- BaVF6 (R-3m): optB86b-vdW (remark: doubtful: the gap is so narrow that the bands may be crossed or inverted) calculated bandgap energy 0.1 eV
- Cd3Pd3Zn2 (Immm): r²SCAN+rVV10 V/N 16 Å³/atom
- CaAg2Se2 (I4/mmm): MS0 CBM effective mass 0.13 mₑ
- Ba3NiO4 (I4/mmm): GW (G0W0 from r²SCAN) calculated E_g^dir 2.494 eV